With DFT (r2SCAN), we obtain for a (110) slab of AlPt7 (space group Fm-3m, no. 225) a γ_surf of 1.90 J m-2.